Calculated properties

Sb$_4$AlNAs$_4$ (space group I$\bar{4}$, #82), uniaxially strained by +0.5% along [110] | DFT (r2SCAN) | density of electronic states g(E) within roughly 0.2 eV on either side of the Fermi level: 0.072 states/eV per atom | strain energy: 0.072 meV per atom | uniaxial normal stress (compression negative): 0.192 GPa